formula	case	theory	result
transition state of the gas-phase abstraction reaction between GeH4 and CF3 to give GeH3 and CHF3	doublet-state reaction	ωB97X-D3(BJ)	distance between the Ge and H atoms of the bond being broken 1.62 Å; MBO of the breaking Ge–H bond 0.74; distance between the C and H atoms of the bond being made 1.68 Å; BO_Mayer(C–H) of the forming bond 0.23
transition state in the aqueous oxidation of the Ge-H bond of Ge(GeH3)3-H (a cluster model of germanium) by H2O2 with NH3	3 further explicit waters, etchant at 1 mol/L, its parts already together, one-step oxidation; at this point: Ge-O forms, H-O forms, Ge-H breaks, O-O breaks and H transfer	B3LYP-D4/C-PCM	Ge–H_LG distance (LG: leaving group) 1.648 Å; imag. freq. (abs. value) 768 1/cm; internuclear distance of the nascent Ge–O bond 2.852 Å; entering group–reaction centre–leaving group angle 14 °
first intermediate in the aqueous cleavage of the Ge-H bond of GeH2(GeH3)-H (a cluster model of germanium) by NH2O⁻	3 further explicit waters, etchant at 1 mol/L, associative path; at this point: adduct	B3LYP-D4/C-PCM	Ge–H_LG distance (LG: leaving group) 1.653 Å; Ge-O bond length (entering group) 2.193 Å; angle between the newly bound group and the leaving group at the reaction center 175 °